Calculated properties

| formula | space group | functional | result |
|---|---|---|---|
| Rb2HfSi3O9 | P6_3/m | r2SCAN+rVV10 | shear modulus 49 GPa; Young modulus 121 GPa |
| ordered Mg0.5Zn0.5S | P-4m2 | py-sc-fermi, on r2SCAN's energies with HSE06's band edges | electron chemical potential at 700 K measured from the top of the valence band 1.42 eV; log₁₀(p/cm⁻³) at 700 K 10.5 |